First-principles data

| crystal | space group | system | functional | remark | substitution energy E_sub [eV] |
|---|---|---|---|---|---|
| La2Pt3As | Fmmm | Bi_As, on 1 of 6 sublattice sites | vdW-DF2 | doubtful: it includes the strain energy of another functional's geometry | 1.2 |
| Rb2NaAs | P63/mmc | Te_As, on 1 of 8 sublattice sites | r2SCAN+D3(BJ) | - | -1.1 |
| CdHg6SeTe6 | Imm2 | Tl substituting for Hg (site 1 of 3), 1 in 12 | r2SCAN+SOC | doubtful: it includes the strain energy of another functional's geometry | 0.6 |
| CoAu3Al6 | P3m1 | Cu_Au (next to 7 Al), on 1 of 12 sublattice sites | MS2 | doubtful: it includes the strain energy of another functional's geometry | 0.5 |